Simulation summary

DFT-PBEsol predicts that polar orthorhombic (Pca21) HfO2 with Ti on 6.25% of the cation sites (film orientation (111), biaxial strain 0%, one Hf30Ti2O64 SQS, switching path: uniform, via tetragonal) (remark: not checked against measurements; the tetragonal structure is distorted) has a ΔEsw (switching barrier) of 74.7 meV per formula unit, an energy difference between the reversed and initial states at fixed dopant positions of 1.9 meV per formula unit and a ½ΔP on switching, c-axis component of 54.6 μC/cm2.